Crystal	Symmetry	Case	Theory	Result
tetragonal WPt2	No. 139	fixed TaPt2 cell	DFT (LDA)	calculated bandgap energy 0.0 eV
monoclinic BeCd3Te3S	No. 8	-	PET-MAD-S 1.6 (machine-learned potential)	K0 47 GPa